First-principles data

Q: What does PBEsol give for HgZn3S3Se (space group P3m1)?
A: The shear modulus (Hill average) is 26.30 GPa, the Young's modulus (Hill average) is 69.97 GPa, the elastic constant C11 is 102.0 GPa and the elastic constant C12 is 51.78 GPa.

Task: estimate the PET-OMat-S (machine-learned potential) result for Au3TaSeS3 (space group R3m).
Answer: shear modulus (Hill average) 14.41 GPa, Young's modulus (Hill average) 37.43 GPa, highest zone-centre vibration of the computed cell 370.2 cm⁻¹, energy of mixing from Au3TaSe4 and Au3TaS4 in the P-43m structure 0.076 meV/atom, Poisson's ratio (Hill average) 0.299 and longitudinal speed of sound in a polycrystal 2.675 km/s